Computed values

TaVNi₆ [#25], (1,1) superlattice | DFT-r2SCAN | V–neighbour distance averaged over the 12 closest atoms: 2.523 angstrom
TiMgGa [#194] | DFT-r2SCAN | D(E) averaged from about 0.4 eV below to about 0.4 eV above EF: 0.588 states/eV per atom | Hill-averaged shear modulus GH: 63.10 GPa | Hill Young's modulus EH: 153.9 GPa | elastic stiffness c11: 165.8 GPa | elastic stiffness c12: 75.02 GPa | elastic stiffness c13: 37.02 GPa